We ran PET-MAD-S 1.6 (machine-learned potential) on BiPb2S6Sc (Fm-3m) and found that its lowest zone-center optical phonon frequency (negative if imaginary) is -167.4 cm^-1.

When Mo3S6Se2W (Pm) (+1% uniaxial strain along [010], other dimensions held) is calculated with PBE+D3(BJ) (remark: doubtful), the CBM effective mass is 0.70 m0.

We ran PBE0@PBE on Ge3N8PbSi2 (Pm) (-2.4% uniaxial strain along [010]) and found that its calculated direct gap Eg,dir is 3.042 eV.

We ran DFT-PBEsol on Al2GaN4Sc (P-42m) (at 15 GPa) and found that its volumetric strain is -6.946 %.

We ran MACE-MPA-0+D3(BJ) (machine-learned potential) on CdS2SeZn2 (P3m1) (-1.2% biaxial strain in the (0001) plane) and found that its average volume per atom is 21.9 Å³ per atom.

When Br3Cl3Cs2Cu2 (Cm) is calculated with DFT-PBEsol, the cell length a is 12.60 Å, the lattice parameter b is 7.210 Å, the c-axis lattice parameter is 6.177 Å, the density is 4.378 g/cm3, the average distance from each atom to its closest neighbor is 2.600 Å and the β (conventional cell) is 92.16 degrees.

We ran MACE-MPA-0 (machine-learned potential) on MnNbV (Imma) and found that its compression modulus is 220 GPa.

When a sheet of Sn2S3Se is calculated with DFT-PBE (remark: doubtful), the electron affinity χ is 5.49 eV.

We ran DFT-PBE on Cu3Si (Pm-3m) (on the lattice of PtCu3) (remark: without LO-TO splitting) and found that its ω_max(Γ) is 216 cm^-1.

When CaO2SeTi (P4/mmm) is calculated with DFT-PBE, the average volume per atom is 16.2 Å³ per atom.

When FeMnNi6 (P4/mmm) is calculated with MEAM (force field), the lowest zone-center optical phonon frequency (negative if imaginary) is 142.6 cm^-1.

We ran WC on wurtzite zinc sulfide (started as wurtzite) and found that its calculated direct gap Eg,dir is 2.482 eV. In the lab, it shows a band gap of 3.91 eV (2H, 2 K, gap at Gamma).

When iron(II) fluoride (P42/mnm) is calculated with DFT-PBEsol, the calculated direct gap Eg,dir is 0.190 eV.

When AlC2Mn2 (Cmmm) is calculated with MACE-MPA-0 (machine-learned potential) (remark: doubtful: it relaxed to a cell whose proportions differ from the given one's by over 8%), the ΔEf is 0.24 eV atom⁻¹.

When rhenium trioxide (P6322) (+3% biaxial strain in the (0001) plane, other dimensions held) is calculated with MACE-MPA-0 (machine-learned potential), the lowest zone-center optical phonon frequency (negative if imaginary) is 136.4 cm^-1.

When tin nitride (I-43d) is calculated with PET-OMat-S+D3(BJ) (machine-learned potential), the lowest zone-center optical phonon frequency (negative if imaginary) is 69.05 cm^-1.